According to DFT-r2SCAN, Tm2SrO4 in Pnma (at a temperature of 300 K) has a median speed of heat-carrying phonons along the lowest-κ direction of 2.1 km/s and a median lifetime of heat-carrying phonons along the direction of lowest thermal conductivity of 20 ps.
According to r²SCAN+rVV10, RhPS4 in P-1 (at 600 K) has a median speed of heat-carrying phonons along the lowest-κ direction of 1.1 km/s and a median lifetime of heat-carrying phonons along the direction of lowest thermal conductivity of 7.8 ps.
At the DFT-r2SCAN level, AsPO5 in P2_12_12_1 (at a temperature of 600 K) shows a median speed of heat-carrying phonons along the lowest-κ direction of 2.5 km/s and a median lifetime of heat-carrying phonons along the direction of lowest thermal conductivity of 3.0 ps.
At the r²SCAN+rVV10 level, P-WCu2S4 (at a temperature of 600 K) shows a median speed of heat-carrying phonons along the lowest-κ direction of 1.1 km/s and a median lifetime of heat-carrying phonons along the direction of lowest thermal conductivity of 19 ps.